GeSi3O8 (P312), P312-type order, 38% pairs of dissimilar atoms
functional: PBE+D3
remark: doubtful: it includes the strain energy of another functional's geometry
energy relative to the P3 order: -0.465 meV/atom